{"compound": "VTa₂W₃", "space_group": "P4/mmm", "system": "on the lattice of TiTa2W3", "method": "r²SCAN", "c-axis resistivity–mean free path product [10⁻¹⁶ Ω m²]": 8.034}
{"compound": "Mg3CuAg2", "space_group": "P4/mmm", "method": "r²SCAN", "c-axis resistivity–mean free path product [10⁻¹⁶ Ω m²]": 10.01}
{"compound": "LaNiN", "space_group": "P4₂/mmc", "method": "r²SCAN", "c-axis resistivity–mean free path product [10⁻¹⁶ Ω m²]": 36.17}
{"compound": "Sc₂CuGa₃", "space_group": "P3m1", "system": "on the lattice of Sc2AuGa3", "method": "r²SCAN", "c-axis resistivity–mean free path product [10⁻¹⁶ Ω m²]": 92.18}